Simulation summary

crystal & case & theory & remark & result \\
\hline
CH$_{3}$CCHC(a) → CH$_{2}$CCHC(a) + H(a) on the Co(0001) facet & - & RPBE//rev-vdW-DF2 & not checked against measurements & ΔE$_{rxn}$ (species adsorbed separately) 0.14 eV \\
*CH$_{2}$ + *O → *CH + *OH on Mo(321) & - & optB88-vdW//rev-vdW-DF2 & not checked against measurements & ΔE$_{rxn}$ (species adsorbed separately) 0.11 eV \\
CH$_{2}$C* dissociation to CHC* + H* on I/Ir(111) with 3.9 I atoms/nm² & in-plane cell area 1.03 nm² & RPBE//rev-vdW-DF2 & not checked against measurements & ΔE$_{rxn}$ (species adsorbed separately) 1.01 eV \\
reaction Ru(EtCp)2* + H* → Ru(EtCp)* + EtCpH* on Ru(10-15) & EtCpH: 1-ethylcyclopentadiene & optB88-vdW//rev-vdW-DF2 & this method puts whole depositions too far uphill & ΔE$_{rxn}$ (species adsorbed separately) -2.13 eV \\
reaction Ni(acac)* → Ni(CH3C(O)CHC(CH2)O)* + H* on Ni(111) & acac: acetylacetonate & RPBE//rev-vdW-DF2 & this method puts whole depositions too far uphill & ΔE$_{rxn}$ (species adsorbed separately) 0.60 eV \\
amorphous SiO$_{2}$ with 4.1 OH/nm² & reaction Mo(cht)(CO)3 → Mo(cht)(CO)2* + CO (Mo(cht)(CO)3 = tricarbonyl(cycloheptatriene)molybdenum) at a full inhibitor layer of butylphosphonic acid (bound by BuPO3H2 + OH* → PC4H10O3* + H2O; 3.4 per nm²), less one molecule per cell,, A = 1.45 nm² per cell & optB88-vdW//r2SCAN+rVV10 & not checked against measurements; a spectator ligand has slipped on or left its metal; one patch of a glass that a learned potential made; the slab has a lower form & reaction energy from the separated reactants to the adsorbed products 0.99 eV; energy of the separated products relative to the separated reactants 1.21 eV \\
CH* → C* + H* on Al/Rh-terminated RhAl(110) & - & r2SCAN+rVV10//rev-vdW-DF2 & not checked against measurements & ΔE$_{rxn}$ (species adsorbed separately) 0.58 eV \\
CHCCHCHCHC dissociation into CHCCH and CHCHC on the Si-terminated (011) surface of IrSi (lattice axes b < a < c) & - & optB88-vdW//rev-vdW-DF2 & not checked against measurements & ΔE$_{rxn}$ (species adsorbed separately) 0.27 eV \\
Re(0001) with its terrace covered by 3.8 Cl per nm² & etch step *ReO3 + *Cl → ReO3Cl(g) (the Re is an adatom, and takes Cl from the terrace), surface area of 1.05 nm² per cell & r2SCAN+rVV10 & not checked against measurements & energy of reaction forming the adsorbed product, lowest-energy structure found 0.89 eV \\
splitting of Al(CH$_{3}$O)(CH$_{3}$)* into Al(CH$_{3}$)* and CH$_{3}$O* on the Al$_{3}$Ta(110) surface with aluminum as the outermost layer & - & RPBE//rev-vdW-DF2 & this method puts whole depositions too far uphill & ΔE$_{rxn}$ (species adsorbed separately) 0.61 eV \\
clean Si(001)-2×1 terminated by a monolayer of Ge & reaction Si (adatom) + Ge (top layer) → Si (top layer) + Ge (adatom) (an adatom's exchange into the top layer), A = 2.36 nm² per surface cell & HSE06-D3(BJ)//r2SCAN+rVV10 & not checked against measurements & energy of reaction -0.03 eV; reaction energy to the product at the most stable site found -0.28 eV \\
step in which adsorbed Al(CH$_{3}$)$_{2}$Cl and adsorbed ScI$_{3}$ react to give adsorbed Al(CH$_{3}$)$_{2}$ClI and adsorbed ScI$_{2}$ on Al/Sc-terminated Al$_{3}$Sc(111) & - & RPBE//rev-vdW-DF2 & this method puts whole depositions too far uphill & ΔE$_{rxn}$ (species adsorbed separately) 0.90 eV \\
4H-SiC(0001) surface with each outermost Si atom capped by a single H & reaction Si-H* + HfCl4 → Si-HfCl3* + HCl, A = 0.98 nm² per cell & ωB97M-V//r2SCAN+rVV10 & not checked against measurements; on the hexagonally stacked one of this polytype's two terraces & reaction energy from the separated reactants to the adsorbed products 1.88 eV; energy of the separated products relative to the separated reactants 2.09 eV; E$_{des}$ of the gaseous product 0.21 eV \\
the reaction SiH2I* → SiHI* + H* on Si-terminated tetragonal WSi2(112) & - & rev-vdW-DF2 & not checked against measurements & ΔE$_{rxn}$ (species adsorbed separately) -0.46 eV \\
CuF* dissociation to Cu* and F* on the Cu(111) surface & - & RPBE//rev-vdW-DF2 & this method puts whole depositions too far uphill & ΔE$_{rxn}$ (species adsorbed separately) 0.12 eV \\
the reaction (Cp)* → CHCHCHCHCH* on Si-terminated MnP-type RhSi(011) (axes b < a < c) & - & rev-vdW-DF2 & not checked against measurements & ΔE$_{rxn}$ (species adsorbed separately) 0.46 eV \\
BO* → B* + O* on Si-terminated TiSi$_{2}$(111) in the C54 structure & - & RPBE//rev-vdW-DF2 & not checked against measurements; the surface itself rearranges & ΔE$_{rxn}$ (species adsorbed separately) -0.09 eV \\
amorphous Si$_{4}$O$_{5}$N$_{2}$ network & reaction Si-O + NH3 → Si-NH2 + H-O of one molecule with one Si-O bond, single typical site: bond length 1.61 Å, Si under attack with 3 O and 1 N neighbors, departing O with 2 Si neighbors and a bond angle of 131° & r2SCAN+rVV10 & this method missed its lab check on reaction energies; a learned potential made the glass; the attacked bond doesn't fully break & Δ$_{r}$E relative to the infinitely separated molecule and glass, negative if exoergic 1.65 eV \\
C$_{2}$H$_{6}$* → C$_{2}$H$_{5}$* + H* on the Si-terminated (10$\bar{1}$1) surface of hexagonal MoSi$_{2}$ & - & r2SCAN+rVV10//rev-vdW-DF2 & not checked against measurements & ΔE$_{rxn}$ (species adsorbed separately) -0.51 eV \\
hydroxylated rutile SnO$_{2}$(110) with 4.7 terminal OH and 4.7 bridging OH per nm² & reaction O-H* + O-GaMe2* → (O)2GaMe* + CH4 (later ligand exchange; following O-H* + GaMe3 → O-GaMe2* + CH4; the grafted Ga is bonded to one O and one OH of the surface), A = 1.29 nm² per surface cell & HSE06-D3(BJ)//r2SCAN+rVV10 & not checked against measurements; sensitive to the slab's thickness & overall reaction energy to separated products, best site found 0.39 eV \\
SiCl$_{2}$F$_{2}$_ads → SiCl$_{2}$F_ads + F_ads on silicon-terminated NbSi$_{2}$(10$\bar{1}$2) & - & r2SCAN+rVV10//rev-vdW-DF2 & not checked against measurements & ΔE$_{rxn}$ (species adsorbed separately) -0.39 eV \\
O$_{2}$(ads) → 2 O(ads) on mixed-terminated (Co/Si) CoSi$_{2}$(110) & - & optB88-vdW//rev-vdW-DF2 & not checked against measurements & ΔE$_{rxn}$ (species adsorbed separately) -4.48 eV \\
the reaction Si2H6* → SiH3SiH2* + H* on Rh(111) precovered with 4.0 Cl per nm² & 1.01 nm² cell & rev-vdW-DF2 & not checked against measurements; it may split as it lands; a bond is so stretched that an adsorbate may be little more than its pieces; an adsorbed state may be short-lived & ΔE$_{rxn}$ (species adsorbed separately) -3.22 eV \\
clean TiN(100) & reaction [C4H9O3P]H* + RuO4 → [C4H9O3P]ORuO2(OH)* at a full inhibitor layer of butylphosphonic acid (bound by BuPO3H2 → PC4H10O3* + ½ H2; 5.6 per nm²), A = 1.78 nm² per cell & optB88-vdW//r2SCAN+rVV10 & not checked against measurements; its electronic state is in doubt & reaction energy from the separated reactants to the adsorbed products -1.35 eV \\